Calculated properties

- BaSnS3 (Pnma): the study of doping limits (r2SCAN, against HSE06's band edges) CBM energy minus n-type Fermi-level pinning energy -0.223 eV, VBM-referenced Fermi energy at the hole-doping limit 0.38 eV
- Ir2Si (Pnma), (013) face: PBEsol surface energy γ 2.3 J m-2
- Ag2GaBS4 (I-4): HSE06 net magnetic moment μ 0.0 μB per atom
- Sc4As3Te (Cmmm), (201) face: r2SCAN+rVV10 surface energy γ 0.8 J m-2
- Th2ReAl3 (P63/mmc), (21-30) face: r2SCAN+rVV10 surface energy γ 1.8 J m-2
- Li2Mo3S4 (P1): the study of doping limits (r2SCAN, against HSE06's band edges) CBM energy minus n-type Fermi-level pinning energy 1.143 eV
- Sc5W2C7 (C2/m): r2SCAN+rVV10 D_calc 6.87 g/cm^3, energy relative to competing phases 48 meV/atom, E_coh per atom 7.11 eV atom⁻¹, Fermi-level density of states 0.22 per eV per atom
- magnesite (MgCO3) (R-3c): r2SCAN+rVV10 formation energy -2.3 eV atom⁻¹; vs measured: formation enthalpy -1095.8 kJ/mol (magnesite, 298.15 K)
- TiMnFe4 (P-3m1): r²SCAN max. atomic moment 3.15 μ_B, J_s 1.79 T, magnitude of the spin polarization at the Fermi level 55 %, lowest energy among non-FM spin configurations, referenced to FM 97 meV per magnetic atom
- CoGe (Pm-3m): r²SCAN D_calc 8.98 g/cm^3, E_coh per atom 4.19 eV atom⁻¹, Fermi-level density of states 0.248 per eV per atom; vs measured: CoGe (Ni3Sn4 type, C2/m): density 8.24 g/cm³ (pycnometric)
- Sr2CaF6 (Immm): HSE06 calculated lowest direct bandgap 9.16 eV
- La2UTe4 (I-42d): r2SCAN+rVV10 formation energy -1.6 eV atom⁻¹
- Zr3NbC2N2 (R-3m): r²SCAN B_0 263 GPa
- NaZnGe (P21/c), (10-1) face: r²SCAN workfunction 3.5 eV
- La2PdGa3 (Cm): r²SCAN B_0 66 GPa
- MgHgO2 (R-3m): HSE06 with spin-orbit coupling ΔE_g (smallest vertical gap minus band gap, HSE06 with SOC) 0.52 eV, HSE06 band gap reduction due to spin-orbit coupling 0.12 eV
- U2Ru2Sn (P4/mbm), (210) face: r²SCAN (remark: perhaps lowered by a distortion) surface energy γ 1.3 J m-2
- Pb2CdTeO6 (C2/c): r2SCAN+rVV10 formation energy -1.3 eV atom⁻¹
- B2 ScAl (Pm-3m), (210) face: r²SCAN workfunction 3.7 eV
- Na8Si7O18 (R-3m): r2SCAN+rVV10 B_0 134 GPa
- Tl2BiTe3 (Immm), (105) surface: RPBE workfunction 4.7 eV
- Zr5Al6 (Cmmm): r²SCAN elastic shear modulus 78 GPa, Young modulus 191 GPa
- Sc2BiSe (P63/mmc): r²SCAN formation energy -1.3 eV atom⁻¹
- KCu2AsS3 (P-1), (010) face: r²SCAN surface energy γ 0.3 J m-2